Simulation summary

Q: What does DFT (PBE) give for beta-potassium bismuth disulfide?
A: The static dielectric constant is 43.

Task: estimate the DFT (PBE) result for CoFe2Ni (space group P4/mmm) (-2.25% uniaxial strain parallel to [100]) (remark: doubtful: it includes the strain energy of another functional's geometry).
Answer: energy relative to the unstrained cell 8.104 meV/atom

Q: What does revTPSS give for C5Si4Ta (space group P3m1)?
A: The density of states within about 0.2 eV of the Fermi level is 0.262 states/eV per atom.

Q: What does DFT (PBE) give for Ag2In (space group Pmm2) (-1.2% (100) biaxial strain)?
A: The longest distance from In to its first shell of neighbours is 3.492 Å and the strain normal to the (100) plane is 1.350 %.